First-principles data

- Ta7Nb (Pmmm): MACE-MPA-0 (machine-learned potential) ΔE_f 0.0 eV per atom
- ordered BeAg2Si0.5Ge0.5Se4 (Amm2): GGA-PBEsol ΔE_f -0.3 eV per atom
- ordered Al0.5In0.5Te0.5S2.5 (P1): HSE (remark: doubtful: it includes the strain energy of another functional's geometry) ΔE_f -0.5 eV per atom
- Ti5Mn4Cu (P4/mmm): GGA-PBEsol ΔE_f -0.3 eV per atom
- KCu4As3 (P4/mmm): GGA-PBEsol ΔE_f -0.1 eV per atom
- NaLiCa2I6 (R3): GGA-PBEsol ΔE_f -1.6 eV per atom
- Ru2NiGa2 (I4mm): GGA-PBEsol ΔE_f -0.2 eV per atom
- FeCuGe (Cmcm): r²SCAN ΔE_f 0.1 eV per atom
- pyrite-type tin dioxide: SOGGA11 ΔE_f -1.2 eV per atom [experimental value: SnO2 (P42/mnm): formation enthalpy = -570 kJ/mol]
- Ta4V5 (P-3m1): SevenNet-0 (machine-learned potential) ΔE_f 0.0 eV per atom
- PtBiS (P213): GGA-PBEsol ΔE_f -0.4 eV per atom
- Pd5Cu (P4/mmm): PET-OMAD-S (machine-learned potential) ΔE_f 0.0 eV per atom
- TaNb2S3Se3 (P3m1): rev-vdW-DF2 ΔE_f -1.0 eV per atom
- La2MnPd3P4 (P-4m2): GGA-PBEsol (remark: not the ground state) ΔE_f -1.0 eV per atom
- GePb10C3 (R3m): DFT-LDA (remark: doubtful: it includes the strain energy of another functional's geometry) ΔE_f 0.9 eV per atom
- Zr2CoNi (Amm2): LAK (remark: doubtful: it includes the strain energy of another functional's geometry) ΔE_f -0.2 eV per atom